Simulation summary

| formula | space group | system | method | remark | vertical photoionization energy for electron emission from charge state -3 [eV] |
|---|---|---|---|---|---|
| monoclinic HfO2 | P21/c | Nb on Hf's site next to a vacancy of O, on the O site with 4 Hf neighbours at a mean 2.20 Å, net spin 1 μB at charge -2 and 2 μB at charge -3, in a metastable form at charge -3 | hybrid DFT (HSE06) | one charge would lose its carrier to a band; such energies were too low in their lab check | 0.81 |